HSE06-D3//r2SCAN+rVV10 run on AlMe3 adsorbed on chlorinated rutile TiO2(110), with 2.6 terminal Cl and 2.6 bridging Cl per nm², coverage 0.87 per nm², intact (remark: not checked against measurements; depends on the slab's thickness; at best metastable, as a reacted form is lower in r2SCAN+rVV10) finished: adsorption energy with respect to half a free trimethylaluminium dimer = -0.83 eV
rev-vdW-DF2 run on elementary step SiH₄* + * → SiH₃* + H* on Ru(101̄1) (remark: not checked against measurements) finished: ΔEr (each adsorbed species calculated separately) = -1.04 eV
r2SCAN+rVV10 in VASP run on CoCp(CO)2 adsorbed on amorphous HfO2 with 6.7 OH per nm², adsorbed without dissociation, 0.84/nm² (remark: not checked against measurements; one small patch, and a learned potential made the glass) finished: energy of adsorption, negative when adsorption is favorable = -1.03 eV
PBE0-D3(BJ)//ωB97X-D3(BJ) run on gas-phase dissociative electron attachment e⁻ + GeH3(OMe) → GeH2(OMe)⁻ + H (remark: not checked against measurements) finished: 0 K thermochemical threshold energy = 1.61 eV
r2SCAN-D4/SMD//B3LYP-D4 run on aqueous-phase hydrolysis of the Si-O linkage by water in the Si(OSiH₃)₃-OSiH₃ cluster representing SiO₂, microsolvated by 3 additional waters, in pure water, associative channel (remark: this method missed its lab check; the change with temperature is unreliable) finished: base-10 logarithm of the per-bond Eyring rate (s⁻¹) in neat water at 80 °C = -0.6, base-10 logarithm of the per-bond Eyring rate (s⁻¹) in neat water at 160 °C = -0.1
scalar-relativistic CCSD(T) run on isolated system of one neutral sulfur atom and one neutral strontium atom, b = 0 trajectory on the lowest electronic state found, as a function of relative translational energy (remark: not checked against measurements) finished: minimum interatomic separation R_min in a collision at 1000 eV = 0.530 angstrom, minimum interatomic separation R_min in a collision at 3000 eV = 0.3541 angstrom
RPBE//r2SCAN+rVV10 run on LiF(100), reaction Li* + F* + 2 NH3(g) → Li vacancy + LiF(NH3)2(g) at a top Li atom (originally bonded to 5 F), 1.18 nm² cell (remark: not checked against measurements) finished: overall reaction energy per atom removed = 1.88 eV
rev-vdW-DF2 run on Mo(110) (clean surface), ordered monolayer of the thiol C11H24OS (R-SH → RS* + ½ H2, R = 11-hydroxyundecyl), coverage 4.77 molecules nm⁻², 1 per surface cell (remark: not checked against measurements) finished: reaction energy per molecule relative to the uncoated surface and gas-phase molecules (negative = favorable) = -3.37 eV, areal reaction energy ΔE/A (uncoated surface and gas as reference, ΔE < 0 favorable) = -16.1 eV/nm², work function of the bare surface = 4.83 eV
ωB97M-V//r2SCAN+rVV10 run on atomic H adsorbed on GaN(0001), with three Cl for every four top Ga atoms, 0.95 adsorbates per nm² (remark: not checked against measurements; the slab has an unscreened polarization field; a bond of the surface opens) finished: energy of adsorption, negative when adsorption is favorable = -0.78 eV, E_ads (vs. ½ H₂) = 1.57 eV
transition-state theory on HSE06-D3(BJ)//r2SCAN+rVV10 run on a-Al₂O₃ (7.2 OH/nm²), reaction O-H* + AlMe2(OiPr) → O-AlMe2* + iPrOH (AlMe2(OiPr) = isopropoxodimethylaluminium) at a full inhibitor layer of (dimethylamino)trimethylsilane (bound by SiMe3(NMe2) + H* → SiC3H9* + C2H7N; 2.7 per nm²), 1.11 nm² supercell, gas pressure 10 Pa (remark: not checked against measurements; from a constrained structure, not a true saddle; one patch of a glass that a learned potential made; the slab has a lower form; the top may be a constrained point on the way into the layer; with estimated vibrations) finished: log10 of the net rate per site in s⁻¹ at 150 °C, for this reaction in the absence of competing ones = -2.9, log10 of the net rate per site in s⁻¹ at 250 °C, for this reaction in the absence of competing ones = -3.5, log10 of the net rate per site in s⁻¹ at 350 °C, for this reaction in the absence of competing ones = -3.9
rev-vdW-DF2 run on substitutional Bi on the Se site in freestanding InSe monolayer (remark: such values missed their lab check) finished: donor level (0/+) above Ev = 0.01 eV, donor level (0/+) below Ec = 1.46 eV, vacuum-aligned ε(+1/0) = -6.15 eV, acceptor level (-/0) above Ev = 0.66 eV, acceptor level (-/0) below Ec = 0.80 eV, vacuum-aligned ε(0/-1) = -5.50 eV
HSE06 run on diamond cubic Si, interstitial As (Asᵢ), lowest-energy configuration for each charge state (remark: it may have changed its form) finished: ε(0/-1) − E_VBM at -2% (001) biaxial strain, lowest-energy orientation = 0.875 eV
HSE06-D3(BJ)//r2SCAN+rVV10 run on hydrogen-terminated AlN(0001̄) surface, reaction In(CH3)3(g) + H* → In(CH3)2* + CH4(g) (exchange with a surface group; the molecule's C atom bonds to the surface group's H atom, and the rest of the molecule stays on the surface) at a surface N atom, H on 3 of every 4 surface atoms, 1.00 nm² slab cell (remark: not checked against measurements) finished: forward reaction barrier from the adsorbed state = 1.42 eV, transition state energy with respect to the isolated reactants = -0.55 eV, reverse activation energy from the adsorbed products = 1.15 eV
transition-state theory on HSE06-D3(BJ)//r2SCAN+rVV10 run on a-SiO₂ (4.1 OH/nm²), reaction C5H13O3Si* + H* → C5H14O3Si at a full inhibitor layer of trimethoxy(propyl)silane (bound by Si(nPr)(OMe)3 + H* → SiC5H13O2* + CH4O; 2.8 per nm²), surface cell area 1.45 nm² (remark: r2SCAN+rVV10 missed its lab check on layers' densities and losses; a higher saddle may lie on the way; one patch of a glass that a learned potential made; the slab has a lower form; with estimated vibrations) finished: log10[k₊ (s⁻¹)] for the forward reaction at 250 °C = -22.0
r2SCAN ΔSCF run on beta-Ga₂O₃, Nb at the Ga position (Nb_{Ga}), charge +2, on the Ga site with 6 O at 1.94 to 2.07 Å, atom: Ga with 6 O at 1.91 to 2.16 Å, 3.1 Å from the defect (remark: such values missed their lab check, which had only other elements) finished: Ga 2p binding energy shift with respect to the corresponding site in the pristine bulk = 0.95 eV, Ga 2p XPS chemical shift vs. the mean of all gallium sites in the defect-free crystal = 0.91 eV, initial-state Ga 2p binding-energy shift with respect to the corresponding site in the pristine crystal = 0.99 eV, final-state contribution to the Ga 2p core-level shift relative to the same site in the perfect crystal = -0.04 eV
HSE06 ΔSCF on r2SCAN+rVV10 geometries run on OH/H-terminated Si₀.₅Ge₀.₅(100) (OH on Si and H on Ge of each dimer, alternating sides along the row), surface Si atom (bonded to 2 Si and Ge, and to O of the adsorbate; 2.8 Å below the adsorbate-free surface's top heavy atom) beside reacted O2 (inserted into a surface Si-Si bond), adsorbate coverage of 0.82 per nm² (remark: one random arrangement of the alloy; other products may be lower) finished: Si 2p3/2 BE (vs. E_vac of the adsorbate-free surface, one-point calibration to experiment) = 104.54 eV, Si 2p3/2 chemical shift referenced to the substrate's own Si 2p3/2 line = 0.80 eV
DD-PBE0 on r2SCAN geometries run on extra Bi atom in organosilicate glass (SiCOH) with one methyl group to each Si, ensemble mean over amorphous models, lowest-energy site in each (remark: not checked against measurements; the glass is a bond-switching model) finished: double donor level (+/2+) above Ev = 2.69 eV, donor level (0/+) above Ev = 4.38 eV, acceptor level (-/0) above Ev = 6.95 eV
r²SCAN run on 3C-SiC, Sn at the Si position (Sn_{Si}), charge-neutral finished: distance of the tin atom from its nominal lattice position = 0.00 angstrom
GGA-PBEsol run on Al [Fm3̄m], under (110)[11̄0] shear, all other stress components relaxed (remark: the same calculation in r2SCAN missed its lab check; in r2SCAN an instability sets in before the peak) finished: ideal shear strength τ_max (first peak of true stress vs. strain) = 5.30 GPa
detailed balance with unit sticking on r2SCAN+rVV10//rev-vdW-DF2 run on WO₂I on Si-terminated tetragonal WSi₂(112) (remark: the same calculation in rev-vdW-DF2 missed its lab check on binding energies) finished: common logarithm of the desorption rate coefficient k_des in s⁻¹ at 200 °C = -38.3, common logarithm of the desorption rate coefficient k_des in s⁻¹ at 300 °C = -28.3, common logarithm of the desorption rate coefficient k_des in s⁻¹ at 400 °C = -21.3
RPBE on r2SCAN geometries run on Ti₂CN [I4₁/amd], vacancy-mediated Co diffusion, atomically ordered alloy, impurity substituting for titanium and paired with a vacant titanium site (remark: not checked against measurements; activation energies built on it missed their lab check) finished: 3D migration barrier = 3.36 eV, highest saddle-point energy for solute jumps, relative to the most stable solute–vacancy pair = 1.89 eV
scalar-relativistic Hartree-Fock run on isolated system of one neutral neon atom and one neutral indium atom, lowest state found, referenced to the free atoms (remark: not checked against measurements) finished: pair potential V(r) at r = 3 Å = 0.092 eV
HSE06 on r2SCAN+rVV10 geometries run on polar orthorhombic (Pca21) ZrO2 with Y on 6.25% of the cation sites and F on 3.12% of the anion sites, stress-free, one quasi-random Zr30Y2O62F2 cell, lowest unconstrained path found for polarization reversal in 32 formula units (remark: not checked against measurements; its saddle is one of uniform reversal) finished: ferroelectric switching energy barrier = 39.9 meV per formula unit
r2SCAN+rVV10//rev-vdW-DF2 run on reaction Rh(acac)(CO)2* + O* → Rh(CH3C(O)CHC(CH2)O)(CO)2* + OH* on Rh(111), acac: acetylacetonate (remark: this method puts whole depositions too far uphill; the slab's lower magnetic state isn't used) finished: ΔEr (each adsorbed species calculated separately) = -0.26 eV
r2SCAN+rVV10 run on bare (111) face of copper, reaction Hf(MeCp)2Me(OMe) → Hf(MeCp)2(OMe)* + Me* (Hf(MeCp)2Me(OMe) = methoxo(methyl)bis(methylcyclopentadienyl)hafnium) at a full inhibitor layer of acetic acid (bound by AcOH → C2H3O2* + ½ H2; 6.7 per nm²), less one molecule per cell,, surface cell area 1.48 nm² (remark: not checked against measurements; an unconfirmed saddle; the inhibitors move aside, over an unknown barrier) finished: TS energy relative to separated reactants = 0.80 eV, transition-state energy relative to the adsorbed state = 1.57 eV, TS energy on the inhibited surface relative to that on the uninhibited surface, each at its best site = 1.43 eV
CCSD(T)//ωB97X-D3(BJ) run on the gas-phase dissociative ionization e⁻ + IrH2F → IrHF⁺ + H + 2 e⁻ (remark: not checked against measurements) finished: 0 K thermochemical threshold energy = 12.60 eV
GGA-PBEsol run on TiC [Fm-3m], randomly placed O atoms on C sites, 12.0 per 100 lattice sites, or 24% of the C sites finished: minimum interatomic distance r_min for O-O pairs = 2.86 angstrom, closest O···C contact = 2.94 angstrom, closest O···Ti contact = 2.06 angstrom, minimum interatomic distance r_min for C-C pairs = 2.98 angstrom, closest C···Ti contact = 1.99 angstrom, minimum interatomic distance r_min for Ti-Ti pairs = 2.86 angstrom
HSE06 on r2SCAN geometries run on low-density non-crystalline InGaZnO₄ (mass density 5.53 g/cm³), O atom (bonded to 2 In and 2 Ga; 3.20 Å from the defect) at interstitial H (charge -1; as H on metal; nearest metals Zn at 1.7 Å, Ga at 1.8 Å, Zn at 2.2 Å, Ga at 2.9 Å and Ga at 3.1 Å) (remark: such values missed their lab check; a learned potential made the glass; usually not the lowest form at this charge) finished: NQCC C_Q for ¹⁷O = 3.09 MHz
RPBE//rev-vdW-DF2 run on AlH3(N(CH3)3) adsorbed on Al-terminated RuAl(100) precovered with 14.9 Al per nm², supercell area of 1.07 nm² (remark: the same calculation in rev-vdW-DF2 missed its lab check on clean surfaces; a bond is so stretched that an adsorbate may be little more than its pieces; an adsorbed state may be short-lived; the layer is metastable) finished: Ead (negative = bound) = -0.32 eV, change in E_ads with respect to the pristine surface (positive = less strongly bound) = 0.96 eV
ωB97M-V//ωB97X-D3(BJ) run on MoF₂Cl₂ + F channel of gas-phase MoF₃Cl₂ dissociation (remark: not checked against measurements) finished: bond dissociation energy (BDE) at 0 K = 3.59 eV
RPBE on rescaled PBEsol geometries run on Co [Fm-3m], free-standing 2.2 nm thick (111) film, 11 atomic layers, 300 K, current along [1-21] (remark: not checked against measurements) finished: ballistic-limit G/W = 34.3 G₀/nm, G_ballistic/A = 1.18 ×10¹⁵ S/m², ballistic conductance per unit area relative to bulk = 0.738, CRTA conductivity divided by the bulk value at identical τ = 0.791, percentage of ballistic conductance carried by majority-spin electrons = 41 %
ωB97X-D3(BJ) run on gaseous Mg(OH)(OtBu)⁻, doublet, anion of: (tert-butoxo)(hydroxo)magnesium finished: E_ZPE = 3.737 eV